Simulation summary

r2SCAN run on monoclinic BaPbBiTaO6 [Cm] finished: mean Pb-site bond distance (CN = 5) = 2.601 angstrom